First-principles data

- InGa4AlSb6 (P2), neutral Ga vacancy (site 1 of 2), 24-atom cell, from the pure elements: DFT (PBEsol) (remark: doubtful: the k-mesh, or the interpolation on it, may be too coarse) defect formation enthalpy ΔH_f 1.82 eV
- Cd2BeO3 (Cmc2_1): HSE06 hybrid DFT E_f -1.59 eV/atom
- Cd3Zn3SSe5 (P3m1), neutral Se vacancy (site 2 of 5), 36-atom cell: HSE06 hybrid DFT (remark: doubtful) computed widest gap in the density of states around E_F 1.622 eV
- Rb3KCl8 (P1): DFT (PBEsol) atomic volume 33.9 Å^3/atom
- PdLaMg2(010) (Cmcm), thickness t = 10.4 Å: HSE06 hybrid DFT N(E) within ~0.2 eV of E_F 0.638 states/eV per atom
- NiPtSr2O6(11-20) (R-3), thickness t = 5.6 Å: r2SCAN meta-GGA ionization energy 5.17 eV
- Pt5NiAs (Pmmm), Zn substituting for As, 1 in 4: PET-OMat-S (machine-learned potential) substitution energy 0.24 eV
- silver zinc iodide (Ag2ZnI4) (Pmn2_1), Ga_Zn defect, 1 of 4 replaced: HSE06 hybrid DFT substitution energy 1.37 eV